Computed values

According to PBEsol, La substituting for Sr (8-fold site) in Sr5In3 (Fmmm) (1 in 20) has a density of states within about 0.4 eV of the Fermi level of 1.105 states/eV per atom.

At the r2SCAN level, neutral antisite nitrogen on the chromium sublattice in Cr₂RhN (P6̄m2) (36-atom cell) shows a density of states within about 0.4 eV of the Fermi level of 0.835 states/eV per atom.